First-principles data

formula & space group & system & method & remark & result \\
\hline
a 4-layer stack of MoS2 in AbA BcB CaC AbA stacking & - & sites lettered from the bottom, anions in capitals, doped by two symmetric gates, carriers at 300 K, atoms held fixed & rev-vdW-DF2 & not checked against measurements; rough if the carriers fill a light pocket & Fermi level position with respect to the VBM for 3×10¹³ holes/cm² -84 meV; Fermi level position with respect to the VBM for 1×10¹³ holes/cm² -19 meV; Fermi level position with respect to the VBM for 0.3×10¹³ holes/cm² 23 meV; Fermi energy minus conduction-band-edge energy for a 2D electron concentration of 0.3×10¹³ cm⁻² -75 meV; Fermi energy minus conduction-band-edge energy for a 2D electron concentration of 1×10¹³ cm⁻² -42 meV; Fermi energy minus conduction-band-edge energy for a 2D electron concentration of 3×10¹³ cm⁻² -11 meV \\
amorphous In-Ga-Zn oxide (In:Ga:Zn = 5:1:6) & - & O atom (of a hydroxyl; neighbours Zn at 2.05 Å (which has 4 O), Zn at 2.06 Å (5 O), In at 2.18 Å (6 O); H at 0.999 Å; 1.0 Å from the defect) at interstitial H (charge -1; as a hydroxyl; nearest metals Zn at 2.4 Å, Zn at 2.5 Å, Zn at 2.5 Å, Ga at 2.7 Å and In at 2.8 Å) & LAK on r2SCAN geometries & such values missed their lab check; a learned potential made the glass; it may ionize in a larger cell; metals trap two of the electrons, and in HSE06 such forms are almost never as stable as charge +1; includes a lasting rearrangement of the glass & C_Q (e²qQ/h) of ¹⁷O 3.85 MHz; η (EFG) 0.82 \\
bare HfO$_{2}$(001) (monoclinic, rearranged, 2.8 O replaced per nm², 2 F added per O removed) & - & reaction O(surface) + 2 HF(g) → 2 F(surface) + H2O(g), 1.05 nm² surface cell & rev-vdW-DF2//r2SCAN+rVV10 & not checked against measurements & mean energy of reaction for building up this coverage from zero -2.56 eV; coverage-averaged reaction energy, 0.9 nm⁻² → this coverage -2.41 eV \\
bare W(110) surface versus an amorphous Si$_{3}$N$_{4}$ surface with 4.3 NH$_{2}$ per nm² and 4.3 NH per nm² & - & initial uptake of tetrakis(dimethylamido)hafnium after the inhibitor trichloro(propyl)silane (100 Pa; a full layer wherever it stays), precursor partial pressure 10 Pa & transition-state theory on r2SCAN+rVV10 (no better than guessing on published processes) & this method missed its lab check on sticking probabilities; first steps on ideal surfaces, not a film's selectivity; one patch of a glass that a learned potential made; the limits are for a further step that takes 1 s or no time; the slab has a lower form; this approach missed its lab check on selectivity; uptake on Si3N4 is rough; uptake on W(110) is rough & lower bound on the orders of magnitude by which uptake is faster on W(110) than on Si$_{3}$N$_{4}$ at 250 °C 23.5; orders of magnitude by which uptake on W(110) is faster than on Si$_{3}$N$_{4}$ at 250 °C, upper limit 27.0 \\
non-crystalline In–Ga–Zn oxide with [In]:[Ga]:[Zn] = 1:1:4 & - & In atom (with a share of the trapped electrons; neighbours O at 2.06, 2.21, 2.29 and 2.31 Å; nearest metal Zn at 2.61 Å; 2.68 Å from the defect) at interstitial H (charge -1; as a hydroxyl; nearest metals Zn at 2.4 Å, Zn at 2.6 Å, Zn at 2.6 Å, Ga at 2.7 Å and In at 2.7 Å) & HSE06 on r2SCAN geometries & such values missed their lab check, which had only other elements; a learned potential made the glass; the structure isn't a minimum in HSE06; it may ionize in a larger cell; metals trap two of the electrons, and in HSE06 such forms are almost never as stable as charge +1 & ¹¹⁵In C_Q -383 MHz; η (EFG) 0.38 \\
the gas-phase reaction Mg(acac)2(NH3) → Mg(acac)2 + NH3 & - & acac: acetylacetonato & a collision-limit estimate on r2SCAN-D4//PBE0-D3(BJ) & not checked against measurements & upper bound on log10(k∞/s⁻¹) at 200 °C 10.1; upper bound on log10(k∞/s⁻¹) at 300 °C 11.1; upper bound on log10(k∞/s⁻¹) at 400 °C 11.8 \\
sinoite (Si$_{2}$N$_{2}$O) & - & Zn$_\text{Si}$ center, charge +1, spin 3/2, about C1 symmetry, nucleus: Zn with 1 O at 1.81 Å and 3 N at 1.92 to 1.97 Å, part of the defect, 1.97 Å from the atom with the most spin & r2SCAN on HSE06 geometries & not fully relaxed & C$_{Q}$(⁶⁷Zn) -17.1 MHz; local spin population from Voronoi analysis 0.069 electrons \\
Cu & Fm-3m & free-standing 1.86 nm thick (111) film, 9 atomic layers & r2SCAN & not checked against measurements & formation energy per atom relative to the parent bulk crystal at 0 K 0.118 eV per atom; surface excess energy based on nominal area at 0 K 1.54 J m⁻² \\
H$_{2}$S* on rutile TiO$_{2}$(110) chlorinated with 2.6 on-top and 2.6 bridging Cl per nm² & - & adsorbed as the whole molecule, 0.87 per square nanometre & RPBE-D3//r2SCAN+rVV10 & not checked against measurements; depends on the slab's thickness & ΔE$_{ads}$ (negative means binding) -0.74 eV \\
hydroxylated (101) surface of α-cristobalite SiO$_{2}$, 4.9 OH nm⁻², all single silanols & - & reaction O-MoCl4* + AlHMe2 → O-MoHCl3* + AlMe2Cl (ligand swap with a co-reactant; following O-H* + MoCl5 → O-MoCl4* + HCl; the grafted Mo is bonded to one O of the surface), 1.63 nm² surface cell & HSE06-D3(BJ)//r2SCAN+rVV10 & not checked against measurements; a lower path may exist & transition-state energy relative to the adsorbed state 0.05 eV; E$_{TS}$ relative to separated reactants -1.75 eV; activation energy of the reverse reaction starting from the adsorbed products 0.33 eV; overall activation energy, largest rise from any state to a later one, with desorption included 1.17 eV \\
Si(111) bearing one H per top Si atom, following adsorption of 5.2 H per nm² & - & reaction H(g) → H(surface), 1.15 nm² surface cell & HSE06//r2SCAN+rVV10 & r2SCAN+rVV10 missed its lab check on metals; a rebuilt layer, which a real surface needn't reach & mean energy of reaction for building up this coverage from zero -2.16 eV \\
5-atom Ta cluster on bare Ti-terminated TiN(111) & - & best structure from the search, no reaction with the substrate & r2SCAN+rVV10 & this method missed its lab check; the program warned about an electronic state; the slab's magnetism may be an artefact & energy gain per atom on clustering of isolated adatoms (positive if clustering is favourable) 0.93 eV; E_(N−1) + E$_{1}$ − E$_{N}$ (adsorbed clusters and isolated adatom) 1.10 eV \\
clean GaAs(110) & - & Cl atom (bonded to Hf; one of 2 alike) of intact adsorbed HfCl4, surface concentration Γ = 0.74 nm⁻² & PBEsol ΔSCF on r2SCAN+rVV10 geometries & its lab check passed, but had no case like this & Cl 2p3/2 XPS peak position on a binding-energy scale zeroed at the adsorbate-free surface's vacuum level and calibrated with one measured line 203.79 eV \\
reaction Sc(Me-amd)Cp2(g) + 5/2 [AlCl3]2(g) + 7 H2(g) → Al3Sc(s) + Al(Me-amd)Cl2(g) + AlCp(g) + CpH(g) + 13 HCl(g) & - & Me-amd: N,N'-dimethylacetamidinate & rev-vdW-DF2 & this method missed its lab check, putting depositions too far uphill & ZPE-uncorrected reaction energy (electronic energies only) 17.48 eV; reaction Gibbs energy at 200 °C with all gaseous species at partial pressures of 1 bar 13.33 eV; reaction Gibbs energy at 300 °C with all gaseous species at partial pressures of 1 bar 12.48 eV; reaction Gibbs energy at 400 °C with all gaseous species at partial pressures of 1 bar 11.64 eV \\
gas-phase dissociative electron attachment e⁻ + ZnH(OiPr) → ZnH + OiPr⁻ & - & - & B2GP-PLYP-D3(BJ)//ωB97X-D3(BJ) & not checked against measurements & thermochemical reaction threshold ΔE(0 K) 2.08 eV \\
diffusion of subsurface B toward the Si-terminated C54-TiSi$_{2}$(111) surface & - & axes a < b < c, 1.5 B atoms/nm², from its most stable site 2.15 to 4.3 Å deep to that up to 2.15 Å deep & RPBE + harmonic transition-state theory on rescaled rev-vdW-DF2 geometries and vibrations & not checked against measurements; the clean surface is partly reconstructed & log₁₀(k/s⁻¹) at 200 °C 2.4; log₁₀(k/s⁻¹) at 300 °C 4.3; log₁₀(k/s⁻¹) at 400 °C 5.6 \\
amorphous In-Ga-Zn oxide (In:Ga:Zn = 10:1:1) & - & In atom (neighbours O at 2.06, 2.12, 2.21, 2.24, 2.24 and 2.63 Å; nearest metal In at 3.23 Å; 2.68 Å from the defect) at interstitial H (charge +1; as a hydroxyl; nearest metals In at 2.7 Å, In at 2.7 Å, In at 2.8 Å, In at 2.8 Å and In at 2.9 Å) & r2SCAN & such values missed their lab check, which had only other elements; a learned potential made the glass & ¹¹⁵In C_Q -220 MHz; η (EFG) 0.69 \\
one Li atom on free-standing graphene with a Stone-Wales defect & - & where it lands & r2SCAN+rVV10 & the spin state depends on the k-mesh & m$_{Hirshfeld}$(Li) 0.00 μB; net spin magnetization 0 μB \\
wet-etch step in which aqueous HF$_{2}$⁻ breaks the Ge-O bond of the SiGe cluster model GeH$_{2}$(SiH$_{3}$)-OH & - & 1 M etchant, 3 more waters treated explicitly, associative channel & ωB97M-V/SMD//B3LYP-D4 & this method missed its lab check & Gibbs free energy of the reactant complex relative to the separated reactants at 25 °C 20.8 kJ/mol; ΔG for forming the first intermediate, an adduct, from the separate reactants at 25 °C 38.0 kJ/mol; Gibbs energy ΔG at 25 °C of transition state 2 (2 hydrogen transfers) referenced to infinitely separated reactants 50.3 kJ/mol; Gibbs energy ΔG of the 2nd intermediate (addition complex) relative to the infinitely separated reactants at 25 °C 19.1 kJ/mol; relative Gibbs energy of the post-reaction complex (25 °C, separated reactants as zero) 4.6 kJ/mol \\
zincblende SiGe & F$\bar{4}$3m, no. 216 & C$_\text{i}$ center, an ordered alloy, charge -1, spin 1/2, about Cs symmetry, nucleus: Si with 4 Ge at 2.40 to 2.49 Å, 5.86 Å from the atom with the most spin & r2SCAN on HSE06 geometries & - & local spin population from Voronoi analysis 0.052 electrons \\
elementary step CH$_{3}$OH* → CH$_{2}$OH* + H* on the Si-terminated (011) surface of PtSi (axes b < a < c) & - & - & rev-vdW-DF2 & this method missed its lab check & forward barrier E$_{a}$,fwd, referenced to the adsorbed reactant 1.48 eV; transition-state energy referenced to the vapour-phase reactant 0.67 eV \\
Ge(100)-(2×1) with one OH and one H on each dimer (OH all on the same side of the row) and adsorbed SiH$_{2}$Cl$_{2}$ & - & coverage 0.78 per nm², reacted: split into SiOH2Cl2 (with OH from the surface, unbound) and H (on Ge), 1 Si-H bond opened & r2SCAN+rVV10 & not checked against measurements; other products may be lower & reactive adsorption energy relative to the gas-phase molecule (negative = exothermic) -1.59 eV \\
one Nb atom on free-standing monolayer 1H-WS2 with two neighbouring empty S columns & - & - & HSE06+rVV10 on r2SCAN+rVV10 geometries & not checked against measurements; leaving the opening costs more & permeation barrier across the sheet, referenced to the landing site 2.71 eV \\
MeOH adsorbate on a clean In$_{0.5}$Ga$_{0.5}$As(110) surface & - & adsorbed as the whole molecule, 0.69 per square nanometre & r2SCAN+rVV10 & the alloy is an ordered stand-in & adsorbate charge state from Bader charge analysis (net charge, electron gain negative) 0.00 e; E$_{vac}$(after adsorption) − E$_{vac}$(before adsorption) -0.41 eV \\
normally bonded O atom near the interface of amorphous Al$_{2}$O$_{3}$ on bixbyite In$_{2}$O$_{3}$(001) & - & 1.9 Å into the amorphous Al2O3 from interface 1, total charge +1, reaction: O-H → H on another O, sought towards the channel's middle & r2SCAN & one path at one site in one model; the reactants have a lower arrangement; the products have a lower arrangement; only H's modes are counted; not checked against measurements & vibrational zero-point term in the forward activation barrier for ¹H -0.147 eV; ZPE correction to the forward barrier (D) -0.104 eV; zero-point contribution to the barrier of the back reaction with hydrogen -0.133 eV; ΔZPE of the reverse barrier with deuterium -0.094 eV; reaction-energy shift from zero-point motion for ¹H -0.014 eV; change in reaction energy due to zero-point energy, deuterated -0.010 eV \\
non-crystalline In–Ga–Zn oxide with [In]:[Ga]:[Zn] = 2:1:2 & - & nearest metal to an H on metal at an O vacancy holding one H (charge +1) & LAK ΔSCF on r2SCAN geometries & not checked against measurements; a learned potential made the glass; without the cell's charged background, about 0.2 eV higher per unit of positive charge; some sites include a lasting rearrangement of the glass & Zn 2p BE shift vs. the defect-free film's Zn mean (average of 4 Zn sites) 0.42 eV; lower end of the range of Zn 2p binding-energy shifts ΔE$_{b}$ at 4 Zn sites (zero at the Zn mean of the film without defects) 0.02 eV; Zn 2p core-level binding energy shift relative to the Zn average in the defect-free film (maximum over 4 sites where the atom is Zn) 0.67 eV \\
wurtzite CoO(0001) with 5.7 bridging OH per nm² (a model of native cobalt oxide) & - & HfCl4 adsorbed, 1.40 nm² supercell & r2SCAN+rVV10 & includes a rearrangement of the surface & minimum Hf(molecule)–O(surface) distance 1.82 Å; minimum Cl(molecule)–Co(surface) distance 2.33 Å; minimum Cl(molecule)–H(surface) distance 2.20 Å; maximum adsorption-induced Hf–Cl bond stretching in the molecule 12 %; Q$_{Bader}$(adsorbate) -0.29 e \\
Ru(0001) surface with a full monolayer of hydrogen adsorbed at fcc sites & - & reaction BuSH → SH* + C4H9* (BuSH = butanethiol), 1.01 nm² supercell & r2SCAN+rVV10 & this method missed its lab check on barriers & ΔE‡ (from the adsorbed state) 1.52 eV; E$_{TS}$ relative to the separated reactants 0.87 eV \\
one magnesium atom on free-standing monolayer 1H-MoSe$_{2}$ with one molybdenum vacancy & - & relaxed adsorbed position, 80 atoms per periodic cell of the sheet & r2SCAN+rVV10 & - & ε$_{HOMO}$ relative to E$_{vac}$ on the atom's side -5.43 eV; LUMO level, with the atom-side vacuum level as zero -5.16 eV \\
third transition state in the aqueous cleavage of the Si-N bond of Si(NH2)3-NHSi(NH2)3 (a cluster model of silicon nitride) by F⁻ & - & 3 further explicit waters, etchant at 1 mol/L, associative path; at this point: Si-N breaks & B3LYP-D4/C-PCM & - & length of the Si–N bond to the leaving group 2.793 Å; imaginary frequency (absolute value) 74 cm⁻¹ \\
h-BN & - & C$_\text{B}$ center, at the measured lattice, charge +1, atom: N with 1 C at 1.37 Å and 2 B at 1.49 Å, 1.4 Å from the defect & HSE06 ΔSCF on r2SCAN geometries & such values missed their lab check & N 1s XPS chemical shift relative to the defect-free host 2.67 eV \\
gas-phase oxidative addition of H$_{2}$ to Ir(CH$_{2}$CHCH$_{2}$)(CO)$_{2}$ to form IrH$_{2}$(CH$_{2}$CHCH$_{2}$)(CO)$_{2}$ & - & - & ωB97X-D3(BJ) & - & H···H separation in the product (cleaved bond) 2.05 Å; Mayer bond order of the broken H–H bond in the product 0.05; Ir-H distance (shorter new bond in the product) 1.60 Å; Ir-H Mayer bond order (shorter new bond in the product) 0.82; Ir-H distance (longer new bond in the product) 1.62 Å; Ir-H Mayer bond order (longer new bond in the product) 0.80 \\